First-principles data

compound	method	remark	result
vertical MoSeTe/PdS2 heterostructure of monolayers	r²SCAN+rVV10 with HSE06 band edges	this method failed a lab check: barrier for holes	valence band step from MoSeTe to PdS2 -1.16 eV
vertical MgBr2/WSTe heterostructure of monolayers	r²SCAN+rVV10 with HSE06 band edges	this method failed a lab check: barrier for holes	valence band step from MgBr2 to WSTe 3.48 eV